PBEsol+D3(BJ) predicts that Be6 Cd1 Hg1 S8 (F-43m, No. 216) (remark: doubtful: it includes the strain energy of another functional's geometry) has a mixing energy relative to Be3HgS4 and Be3CdS4 in the P-43m structure of 0.093 meV atom⁻¹.